Simulation summary

## c-SrTiO<sub>3</sub>:La (Pm-3m) with La_Sr on 12.5% of Sr sites, 2.1×10²¹ cm⁻³, periodic array of neutral dopants, at the undoped r2SCAN lattice, no spin-orbit coupling
TASK on r2SCAN geometries results
remark: not checked against measurements; forms that distort the whole host were lower
E<sub>F</sub> − E<sub>C</sub> (rigid-band approximation, undoped host at the same electron concentration): 0.203 eV
Fermi-level density of states N(E<sub>F</sub>) for the same number of electrons in rigid host bands: 1.7e+22 per eV per cm³

## 3R-MoS2 [R3m], Li on Mo's site, with the pure elements as reservoirs
r2SCAN+rVV10 with HSE06 band edges results
remark: not checked against measurements
energy of defect formation with the Fermi level at the gap centre: 4.15 eV
stable charge state q at midgap E<sub>F</sub>: -1 e

## OH-terminated α-Al<sub>2</sub>O<sub>3</sub>(0001) with 15.3 bridging OH nm⁻², band of the bend of OH bonded to Mo (one mode per cell) at the reacting site after the step O-MoCl4* + H2O → O-MoCl3(OH)* + HCl (earlier: MoCl5 binds at O-H and loses Cl as HCl), 1.4 nm² cell
rev-vdW-DF2 results
remark: such values missed their lab check in r2SCAN+rVV10; the product may have lower forms
harmonic normal-mode frequency: 871 cm^-1

## diamond-cubic Ge, P–Bi defect pair (P<sub>Ge</sub>–Bi<sub>Ge</sub>), net spin 0 μB at charge +2 and 1 μB at charge +1
HISS + one-dimensional multiphonon theory with HSE06 coupling results
remark: one charge is never the lowest (negative U); the pair isn't bound at some charges; from an extrapolated curve; other routes probably dominate; such values missed their lab check badly, and real capture can be far faster
direct NMP electron capture cross section, 300 K, charge state +2: 1.1e-16 cm²

## Mo_Zn-doped Zn<sub>2</sub>SnO<sub>4</sub> (P<sub>4122</sub>) at 3.12% Zn-site occupancy, 7.7×10²⁰ cm⁻³, periodic array of neutral dopants, site beside 6 O, at the undoped r2SCAN lattice, no spin-orbit coupling
TASK on r2SCAN geometries results
remark: the same calculation in HSE06 missed its lab check
BM shift (undoped host, RBA, same electron density n): 0.881 eV
rigid-band conductivity effective mass of the pure host at the same free-electron density: 0.416 m_e
unscreened ħω_p (undoped host, rigid bands, same electron concentration): 1.60 eV

## near-interfacial oxygen vacancy in the Al<sub>2</sub>O<sub>3</sub>/Ge(001) system, 6.0 Å into the amorphous Al2O3 from interface 2, the lower (001) face of Ge against Al2O3, at a site bonded to 3 Al
HSE06 results
remark: one site in one model; this method missed its lab check
isotropic part of the 27Al hyperfine tensor at the atom with the largest spin, charge state +1: 737.2 MHz

## A-La<sub>2</sub>O<sub>3</sub>, Si–F defect pair (Si<sub>La</sub>–F<sub>O</sub>), charge +1, spin 1/2, on the O site with 6 La at a mean 2.73 Å, about C1 symmetry, nucleus: La with 7 O at 2.32 to 2.88 Å, 3.76 Å from the atom with the most spin
PBEsol on HSE06 geometries results
remark: hardly checked against measurements for such a metal; this charge is never the stable one; the cell is far too small for this state; the orbital term is left out, and may be large; the isotropic part lacks core polarization
isotropic part of the ¹³⁹La hyperfine tensor: 64.7 MHz
lanthanum-139 axial hyperfine parameter b (with A∥ = a + 2b): 5.56 MHz

## amorphous SiO<sub>2</sub> with a surface fluorine density of 4.1 nm⁻², N atom (bonded to 2 C and Hf, and to Si of the surface) of intact adsorbed HfCp(NMe2)3, coverage 0.69 per nm²
r2SCAN on r2SCAN+rVV10 geometries results
remark: one small patch, and a learned potential made the glass; the surface is metastable, as it has a lower form
ground-state Bader charge of N: -1.43 e
Bader charge of N with the core hole (hole charge included): -1.28 e
core-hole-induced increase in the adsorbate's Bader electron count (overestimates CT): 0.14

## fluorinated rutile GeO2(110), with 5.6 terminal F and 5.6 bridging F per nm², recoil ejection of Ge from the surface, kick along the outward normal to the Ge atom, which has 4 Ge-O and 2 Ge-F bonds to the surface and lies 1.96 Å below the highest atom, 1.07 nm² cell at 0 K
r2SCAN molecular dynamics results
remark: not checked against measurements; it passes close to another atom
recoil energy threshold for removal of Ge as GeF<sub>2</sub>: 16.7 eV

## Al2O3 on GaN(0001), O vacancy with added H (charge +3; 2.7 Å into the amorphous Al2O3 from the interface at the Ga face (0001) of GaN; nearest its centre are H at 0.0 Å, O at 1.0 Å and Al at 2.3 Å) in a stack
PBEsol on HSE06 geometries results
remark: atoms' shifts narrowly missed their lab check; one small model of the interface; the glass has partly ordered; includes a wider rearrangement of the stack; atoms move off their sites; the passivant doesn't stay bonded at the defect
defect-induced initial-state O 1s CLS of a single atom at 1.0 Å from the centre of the defect: 3.34 eV
defect-induced initial-state Al 2p CLS of a single atom at 2.3 Å from the centre of the defect: 2.01 eV
defect-induced initial-state Al 2p CLS of a single atom at 2.4 Å from the centre of the defect: 1.91 eV
defect-induced initial-state O 1s CLS of a single atom at 2.4 Å from the centre of the defect: 1.43 eV
defect-induced initial-state O 1s CLS of a single atom at 2.6 Å from the centre of the defect: 1.00 eV
defect-induced initial-state O 1s binding-energy shift for one atom 2.7 Å from the defect center (lower-valued of 2 site types at that distance): 0.90 eV

## reaction [Pt(C<sub>2</sub>H<sub>4</sub>NO<sub>2</sub>)(H<sub>2</sub>O)<sub>2</sub>]⁺(aq) ⇌ [Pt(C<sub>2</sub>H<sub>4</sub>NO<sub>2</sub>)(OH)(H<sub>2</sub>O)](aq) + H⁺(aq), ligand, in any protonation state: glycinate
PBE0-D3(BJ)/SMD//B3LYP-D4 with no outer waters and a literature proton hydration energy results
remark: the same calculation in ωB97M-V/SMD missed its lab check; the method's mean absolute error on like measurements is 4.1 log units
pKa value at 25 °C: 4.2

## amorphous phase of In-Ga-Zn-O with 1:4:1 cation stoichiometry, O atom (neighbours Ga at 1.77 Å (which has 4 O), Zn at 1.89 Å (3 O), Zn at 1.97 Å (4 O); 2.94 Å from the defect) at an O vacancy (charge +2; the missing O was bonded to 3 Ga; nearest metals Ga at 2.3 Å, Ga at 2.3 Å, Ga at 2.9 Å, Zn at 3.0 Å and Ga at 3.0 Å)
r2SCAN with a full core hole results
remark: such values missed their lab check; a learned potential made the glass; includes a lasting rearrangement of the glass
ΔE<sub>onset</sub> (O K-edge XAS, relative to the same atom without the defect): -0.19 eV
defect-induced shift of the same atom's O K-edge absorption centroid: 0.25 eV